At the r²SCAN level, Fe on Zn's site in MgZn7Se8 (space group F-43m) (an ordered alloy, on the 24g site with 4 Se neighbours at a mean 2.46 Å) shows a Bader charge of the Fe atom (defect charge +1) of 1.14 e and a Bader charge of the Fe atom (defect charge 0) of 0.98 e.

According to r²SCAN on r²SCAN+rVV10 geometries, the reaction Si-O + HF → Si-F + H-O of one molecule with one Si-O bond in CaMgSi₂O₆ in the amorphous state (attack on Si bonded to 4 O, cleaving one typical 1.65 Å bond to O that bridges 2 Si at 121°) (remark: the same calculation in r2SCAN+rVV10 missed its lab check on reaction energies; a learned potential made the glass; other bonds change too; the search is unsure in glasses with a metal) has a reaction energy (from the free gas and the empty glass, negative if favourable) of 0.36 eV.

According to harmonic transition-state theory on rev-vdW-DF2, the reaction Al(CH₃CH(CH₂)CH₃)3* → Al(CH₃CH(CH₂)CH₃)2* + CH₃CH(CH₂)CH₃* on Al-terminated NiAl(100) (remark: this method missed its lab check on barriers) has a log10 of the forward rate constant in s⁻¹ (200 °C) of 12.3, a log10 of the forward rate constant in s⁻¹ (300 °C) of 12.3, a log10 of the forward rate constant in s⁻¹ (400 °C) of 12.4, a log10 of the backward rate constant in s⁻¹ (300 °C, per site at unit coverages) of 2.9 and a log10 of the reaction probability per collision from the gas (300 °C) of 0.0.

At the r²SCAN level, a complex of one oxygen vacancy and 2 fluorine atoms near the interface of amorphous Al₂O₃ with the β-Ga₂O₃(2̄01) substrate (1.1 Å into the a-Al₂O₃ from interface 1) (remark: one site in one model; a lower structure may be missing; not checked against measurements) shows a binding energy (positive if bound) relative to 2 separate atoms of interstitial F 5.2 Å into the amorphous Al2O3 (Fermi level at the VBM of β-Ga2O3) of 4.88 eV.

At the B2GP-PLYP-D3(BJ)//ωB97X-D3(BJ) level, the gas-phase dissociative ionization e⁻ + Mn(EtCp)(OH) → Mn(EtCp)⁺ + OH + 2 e⁻ (remark: not checked against measurements) shows a thermochemical threshold energy at 0 K of 10.75 eV.

At the DD-PBE0 on HSE06 geometries level, Fe on Ga's site next to Ge on Ga's site in wurtzite GaN (space group P63mc) (charge 0, spin 2, about C1 symmetry, nucleus: Fe with 4 N at 2.02 to 2.10 Å, part of the defect and with the most spin) shows a net spin on the atom (in its Voronoi cell) of 3.601 electrons.

At the transition-state theory on RPBE with PBEsol's prefactor level, Cu/Mo(100) (single adatom) (remark: the same calculation in r2SCAN+rVV10 missed its lab check on barriers) shows a rate per path of hopping in the easiest direction (25 °C) of 510 s⁻¹, a rate per path of hopping in the easiest direction (100 °C) of 50000 s⁻¹, a rate per path of hopping in the easiest direction (250 °C) of 9.3e+06 s⁻¹ and a rate per path of hopping in the easiest direction (400 °C) of 1.7e+08 s⁻¹.

According to ωB97X-D3(BJ), the transition structure for gas-phase silyl-group transfer between WO₂Cl₂ and SiH₂Cl₂ to form WO₂(SiHCl₂)Cl and HCl (on the singlet potential energy surface) has a magnitude of the imaginary frequency of 530 cm-1, a W-H distance (additional bond between the two reactants) of 2.06 Å, a W-H Mayer bond order (additional bond between the two reactants) of 0.16 and a total Hirshfeld charge on the first reactant's atoms of -0.08 e.

According to LAK on r²SCAN+rVV10 geometries, 2H-MoSe2 (P63/mmc) with Fe on 4.17% of the Mo sites (6.7×10²⁰ cm⁻³) (bulk layered crystal, periodic array of neutral dopants, at the undoped r2SCAN+rVV10 lattice, site symmetry mm2, no spin-orbit coupling) (remark: not checked against measurements; another form is close in energy, and other methods may prefer it) has a share of the conduction band edge on Fe of 8.0 % and a spin splitting of the conduction band edge (minority minus majority) of -0.053 eV.

At the HSE level, a Si dangling bond (backed by two Si and one Ge, a model of the Pb1 centre) near the interface of SiO₂ on Si₀.₅Ge₀.₅(001) coherently strained to Si (1.0 Å into the Si0.5Ge0.5 from interface 1, total charge 0, reaction: Si-H → H in one of that atom's back bonds) (remark: one path at one site in one model; this method missed its lab check) shows a forward barrier of 1.92 eV.

At the PBE0-D3(BJ) on r²SCAN+rVV10 geometries level, the reaction Si-O + H2 → Si-H + H-O of one molecule with one Si-O bond in MgSiO₃ in the amorphous state (for cleavage of one typical Si–O bond of length 1.73 Å, Si center bound to 4 O, departing O bound to 2 Si and 1 Mg, angles at O of 94° and 158° to the bond) (remark: the same calculation in r2SCAN+rVV10 missed its lab check on reaction energies; a learned potential made the glass; other bonds change too; the search is unsure in glasses with a metal) shows a reaction energy (from the free gas and the empty glass, negative if favourable) of 1.55 eV.

At the ωB97M-V//ωB97X-D3(BJ) level, the product complex of the gas-phase ligand exchange Sc(N(CH3)2)3 + Zn(C2H5)2 → Sc(N(CH3)2)2(C2H5) + Zn(N(CH3)2)(C2H5) (singlet) (remark: not checked against measurements) shows an enthalpy at 298 K relative to the separated reactants of -125.6 kJ/mol.

According to r²SCAN, an O atom (bonded to 3 Ga at 1.89 to 2.03 Å) in amorphous ternary oxide containing indium and gallium in a mole ratio of 1 to 5 (undefected host, quenched structure no. 4) (remark: such values missed their lab check; a learned potential made the glass) has a quadrupole coupling C_Q of ¹⁷O of 5.74 MHz and a field-gradient asymmetry η of 0.10.

At the r²SCAN level, the 24 Ga atoms in amorphous In-Ga-Zn-O (In:Ga:Zn = 3:2:1) (undefected host, quenched structure no. 7) (remark: not checked against measurements; a learned potential made the glass) shows a mean initial-state Ga 1s binding-energy shift (of the 14 bonded to 4 O, relative to the mean of all) of 0.05 eV and a mean initial-state Ga 1s binding-energy shift (of the 10 bonded to 5 O, relative to the mean of all) of -0.08 eV.

According to LAK on r²SCAN geometries, an In atom (bonded to 6 O; 2.44 Å from the defect) at interstitial H (charge -1; as a hydroxyl; nearest metals In at 2.4 Å, In at 2.5 Å, In at 2.6 Å, Zn at 2.6 Å and In at 2.9 Å) in amorphous ternary oxide containing indium and zinc in a mole ratio of 2 to 1 (remark: such values missed their lab check, which had only other elements; a learned potential made the glass; the structure isn't a minimum in HSE06; it may ionize in a larger cell; metals trap two of the electrons, and in HSE06 such forms are almost never as stable as charge +1; includes a lasting rearrangement of the glass) has a quadrupole coupling C_Q of ¹¹⁵In of -88 MHz.

According to RPBE//r²SCAN+rVV10, the etch step (*N)3SiF + HF(g) + NH3(g) → (*N)2SiF2 + *NH + NH3(g) (HF breaking the Si-N back bond, with NH3 as the proton's relay) on amorphous Si3N4 with 4.3 F and 4.3 NH per nm² (at the Si that starts bonded to F at 1.58, N at 1.73, N at 1.77 and N at 1.80 Å, whose 1.80 Å bond breaks, 1.16 nm² cell) (remark: not checked against measurements; one patch of a glass that a learned potential made; one site of one small amorphous model; the surface is metastable, as it has a lower form) has a co-adsorption energy of both molecules before reaction (negative if bound) of -0.74 eV.

According to r²SCAN, C on N's site next to interstitial H in h-BN (space group P63/mmc) (at the measured lattice, charge 0, atom: N with 3 B at 1.44 to 1.45 Å, 2.5 Å from the defect) has a Bader charge of N (ground state) of -2.22 e and a change in the Bader charge of N (from the perfect crystal) of 0.00 e.

According to HSE06 on r²SCAN geometries, Ni interstitial at the As core of the perfect 60° dislocation in GaAs (space group F4̄3m, #216) (Burgers vector 1/2⟨110⟩, line along ⟨110⟩, glide plane (111), core structure: glide set, with a 5/7 ring and a single period, one defect per 16.0 Å of line) (remark: the same calculation in r2SCAN missed its lab check in Si) has a binding energy to the dislocation (positive if they attract, Fermi level 0.17 eV above the valence band) of 1.24 eV and a binding energy to the dislocation (positive if they attract, Fermi level 1.08 eV above the valence band) of 1.17 eV.

According to non-spin-polarized r²SCAN+rVV10//rev-vdW-DF2, the reaction CH3CHNCH3* → CH3CNCH3* + H* on η2-CuAl(001) (remark: the same calculation in rev-vdW-DF2 missed its lab check; these minima needn't be the lowest) has a forward barrier from the local minimum just before the transition state of 0.249 eV and a reverse barrier from the local minimum just after the transition state of 0.388 eV.

According to ωB97X-D3(BJ), the transition state of the gas-phase protolysis ScCp2Cl + HCl → ScCpCl2 + CpH (on the singlet potential energy surface) has a magnitude of the imaginary frequency of 1008 cm-1 and a total Hirshfeld charge on the first reactant's atoms of 0.03 e.

According to HSE, Cl-decorated O vacancy near the interface of amorphous Al₂O₃ on amorphous SiO₂ (0.6 Å into the a-Al₂O₃ from interface 1) (remark: one site in one model) has a net spin moment (charge state +1) of 0.00 μB, a length of the Cl atom's shortest bond, to Si (charge state +1) of 2.084 Å and an intrinsic atomic orbital (IAO) charge of the Cl atom (charge state +1) of -0.08 e.

According to PBEsol on HSE06 geometries, a Cr-for-Ge substitution in rutile GeO₂ (space group P4₂/mnm, #136) (charge -1, spin 3/2, about D2h symmetry, nucleus: O with 3 Ge at 1.86 to 1.92 Å, 3.46 Å from the atom with the most spin, mean of 4 alike) has an isotropic ¹⁷O hyperfine coupling a of -1.79 MHz, an axial ¹⁷O hyperfine coupling b (A∥ = a + 2b) of -0.26 MHz, a quadrupole coupling eQVzz/h of ¹⁷O of 7.74 MHz and a net spin on the atom (in its Voronoi cell) of 0.003 electrons.

According to HSE, Mn in an interstitial position in ordered Hf₀.₅Zr₀.₅O₂ (space group Cmmm, #65) (remark: a lower state may be missing; a charge may not be stable; the carriers may be the host's own; a further charge may be stable; this method missed its lab check) has a highest stable charge of 5 e.

According to PBEsol on r²SCAN geometries, Fe in solid solution in W (space group Pm3̄n, #223) (remark: the same calculation in r2SCAN missed its lab check on differences between solutes) has an equilibrium activation energy of diffusion by vacancies, from its most stable site of 6.56 eV.